DFT results

1. orthorhombic HgCdTe2 (Pmn21), (100)-oriented surface, HgCdTe2 termination above HgCdTe2: r2SCAN+rVV10 surface energy γ 0.28 J/m²
2. monoclinic Sr4SeS3 (C2/m), (101)-oriented surface, Sr4SeS3 termination above Sr4SeS3: r2SCAN+rVV10 surface energy γ 0.55 J/m²
3. orthorhombic Y3Ag4Sn4 (Immm), (121)-oriented surface, Ag termination above Sn: r2SCAN surface energy γ 0.94 J/m²
4. tetragonal MnTi2O4 (I41/a), (110)-oriented surface, half a plane of Mn termination above O: r2SCAN+U surface energy γ 1.23 J/m²
5. tetragonal MgZrNi2Bi2 (I-42d), (001)-oriented surface, half a plane of Ni termination above MgZrBi2: r2SCAN surface energy γ 1.26 J/m²
6. monoclinic Mg(BF4)F (C2/c), (100)-oriented surface, F termination above MgBF3: r2SCAN surface energy γ 0.33 J/m²
7. orthorhombic K2AgBi (Cmcm), (110)-oriented surface, K termination above Bi: r2SCAN+rVV10 surface energy γ 0.39 J/m²
8. InNbO4 (P2/c), (11-1) surface, ending in O over O and O: r2SCAN surface energy γ 0.99 J/m²
9. tetragonal Fe6AlSi (P4/mmm), (112)-oriented surface, Fe6AlSi termination above Fe6AlSi: r2SCAN surface energy γ 2.13 J/m²
10. trigonal Sc2MgZn3 (P-3m1), (0001)-oriented surface, half a plane of Mg termination above Zn: r2SCAN surface energy γ 1.35 J/m²
11. CsSbSe2 (P21/c), (100) surface, ending in Sb over Se: r2SCAN+rVV10 surface energy γ 0.21 J/m²
12. rhombohedral Fe3AlC (R-3m), (01-12)-oriented surface, half a plane of Fe termination above FeAlC: r2SCAN surface energy γ 2.42 J/m²
13. triclinic Rb4B9S9 (P-1), (001)-oriented surface, Rb termination above S: r2SCAN surface energy γ 0.17 J/m²
14. cubic tricopper nitride, (100)-oriented surface, half a plane of Cu termination above Cu2N: r2SCAN surface energy γ 1.38 J/m²
15. trigonal LaMnSbO6 (P312), (11-20)-oriented surface, O termination above O and O: r2SCAN+U surface energy γ 1.44 J/m²
16. 6H-zinc monoselenide (P63mc), (10-10)-oriented surface, half a plane of ZnSe termination above ZnSe: r2SCAN surface energy γ 0.65 J/m² [experiment: ZnSe (F-43m): surface energy = 0.6 J/m² ((110) face, fracture energy, fracture experiments)]